DFT results

Formula  Space group  Theory  Result
ScHfPd3  C2/m  r2SCAN  mean Bader charge on scandium atoms 1.58 e; mean Bader charge on hafnium atoms 1.65 e; mean Bader charge on palladium atoms -1.08 e
monoclinic CoTiZn₂  P2₁/m, #11  r2SCAN  mean Bader charge on titanium atoms 1.32 e; mean Bader charge on cobalt atoms -0.71 e; mean Bader charge on zinc atoms -0.31 e
La3Si2  Immm  r2SCAN  mean Bader charge on lanthanum atoms 1.05 e; mean Bader charge on silicon atoms -1.57 e
tetragonal Ir₅Mg₂P₂Zn  P4/mbm, #127  r2SCAN  mean Bader charge on magnesium atoms 1.68 e; mean Bader charge on iridium atoms -0.74 e; mean Bader charge on zinc atoms 0.45 e; mean Bader charge on phosphorus atoms -0.04 e
orthorhombic Sc₅YZn₆  Immm, #71  r2SCAN  mean Bader charge on yttrium atoms 1.47 e; mean Bader charge on scandium atoms 1.45 e; mean Bader charge on zinc atoms -1.45 e
orthorhombic BaCaPd  Pmma, #51  r²SCAN+rVV10  mean Bader charge on barium atoms 0.46 e; mean Bader charge on palladium atoms -1.49 e
tetragonal Cl₅Cs₂FV  I4mm, #107  r²SCAN+U+rVV10  mean Bader charge on cesium atoms 0.88 e; mean Bader charge on vanadium atoms 2.05 e; mean Bader charge on chlorine atoms -0.64 e; mean Bader charge on fluorine atoms -0.63 e
triclinic C₁₂H₉Cl₃N₂Sn  P1̄, #2  r²SCAN+rVV10  mean Bader charge on nitrogen atoms -0.56 e; mean Bader charge on hydrogen atoms 0.08 e; mean Bader charge on tin atoms 1.98 e; mean Bader charge on carbon atoms 0.02 e; mean Bader charge on chlorine atoms -0.59 e
Sc2Se3  Immm  r2SCAN  mean Bader charge on scandium atoms 1.81 e; mean Bader charge on selenium atoms -1.20 e
Fe5Nb(PO4)6  P1  r²SCAN+U  mean Bader charge on iron atoms 1.88 e; mean Bader charge on niobium atoms 2.98 e; mean Bader charge on phosphorus atoms 3.90 e; mean Bader charge on oxygen atoms -1.49 e
monoclinic CCo₂Si₂Sr₂  C2/m, #12  r2SCAN  mean Bader charge on strontium atoms 1.37 e; mean Bader charge on cobalt atoms -0.39 e; mean Bader charge on silicon atoms -0.44 e; mean Bader charge on carbon atoms -1.07 e
Ca2LaAg4  Immm  r2SCAN  mean Bader charge on calcium atoms 1.33 e; mean Bader charge on lanthanum atoms 1.52 e; mean Bader charge on silver atoms -1.05 e
rhombohedral O₃PdSr  R3̄c, #167  r2SCAN  mean Bader charge on strontium atoms 1.63 e; mean Bader charge on palladium atoms 1.46 e; mean Bader charge on oxygen atoms -1.03 e
tetragonal AlGa₃Ni₄  P4/mmm, #123  r2SCAN  mean Bader charge on nickel atoms -0.72 e; mean Bader charge on gallium atoms 0.32 e; mean Bader charge on aluminum atoms 1.90 e
cubic Ba₁₄LiN₆Na₁₄  Fm3̄m, #225  r2SCAN  mean Bader charge on sodium atoms -0.33 e; mean Bader charge on lithium atoms 0.88 e; mean Bader charge on barium atoms 1.06 e; mean Bader charge on nitrogen atoms -1.85 e
V6Mo2Mn  C2/m  r2SCAN  mean Bader charge on vanadium atoms 0.38 e; mean Bader charge on molybdenum atoms -0.85 e; mean Bader charge on manganese atoms -0.56 e